compound  space group  theory  result
C13H11Cl2NO2S  P-1  HSE  theoretical direct gap E$_g$^dir 4.31 eV; bandgap calculated with spin–orbit coupling (SOC) 4.27 eV
C$_3$H$_7$O$_2$N  No. 2  r2SCAN+rVV10  theoretical direct gap E$_g$^dir 6.43 eV
HgCdS$_2$  No. 62  HSE  theoretical direct gap E$_g$^dir 0.90 eV; bandgap calculated with spin–orbit coupling (SOC) 0.90 eV; theoretical SOC-corrected minimum direct gap 0.90 eV
Bi$_2$CuO$_3$(SO$_4$)  No. 15  r2SCAN+U  theoretical direct gap E$_g$^dir 2.36 eV; bandgap calculated with spin–orbit coupling (SOC) 2.31 eV